First-principles data

wurtzite OZn in P6<sub>3</sub>mc; WC; calculated E<sub>g</sub> 0.69 eV [measured: band gap 3.2 eV (bulk)]
CrSb<sub>2</sub>Ti in P-3m1; DFT (LDA); calculated E<sub>g</sub> 0.00 eV